First-principles data

## rutile germanium dioxide (P42/mnm, No. 136), Cu at the Ge position, charge -1, spin 1, about D2h symmetry, nucleus: Ge with 6 O at 1.84 to 1.92 Å, 2.85 Å from the atom with the most spin, mean of 2 alike
HSE06 results
remark: the isotropic part lacks core polarization
isotropic hyperfine coupling A_iso of the ⁷³Ge nucleus: 4.83 MHz
uniaxial part (A∥ − A_iso)/2 of the Ge-73 hyperfine tensor: 0.07 MHz

## diamond-cubic germanium (Fd-3m, No. 227), single vacancy, at the measured lattice, charge -1, spin 1/2, about Cs symmetry, nucleus: Ge with 3 Ge at 2.48 to 2.57 Å, 3.49 Å from the atom with the most spin, mean of 2 alike
PBEsol on HSE06 geometries results
remark: probably depends on the cell's size; sensitive to the k-mesh; the isotropic part lacks core polarization
isotropic hyperfine coupling A_iso of the ⁷³Ge nucleus: -17.1 MHz
uniaxial part (A∥ − A_iso)/2 of the Ge-73 hyperfine tensor: -1.24 MHz

## low quartz (silica), Ge at the Si position paired with an O monovacancy, charge +1, spin 1/2, about C1 symmetry, nucleus: Ge with 3 O at 1.75 Å, part of the defect and with the most spin
DD-PBE0 on HSE06 geometries results
remark: this charge is never the stable one; the isotropic part lacks core polarization
isotropic hyperfine coupling A_iso of the ⁷³Ge nucleus: -672 MHz
uniaxial part (A∥ − A_iso)/2 of the Ge-73 hyperfine tensor: -24.2 MHz

## zincblende SiGe, germanium–silicon divacancy, an ordered alloy, charge -2, spin 1, about Cs symmetry, nucleus: Ge with 4 Si at 2.40 to 2.43 Å, 4.06 Å from the atom with the most spin, mean of 2 alike
r²SCAN on HSE06 geometries results
remark: the isotropic part lacks core polarization
isotropic hyperfine coupling A_iso of the ⁷³Ge nucleus: -6.57 MHz
uniaxial part (A∥ − A_iso)/2 of the Ge-73 hyperfine tensor: -0.93 MHz

## silicon-I, substitutional Ge paired with a Si self-interstitial, charge +1, spin 1/2, about Cs symmetry, nucleus: Ge with 4 Si at 2.39 to 2.43 Å, part of the defect, 3.09 Å from the atom with the most spin
DD-PBE0 on HSE06 geometries results
remark: this charge is never the stable one; the isotropic part lacks core polarization
isotropic hyperfine coupling A_iso of the ⁷³Ge nucleus: -8.90 MHz
uniaxial part (A∥ − A_iso)/2 of the Ge-73 hyperfine tensor: -0.60 MHz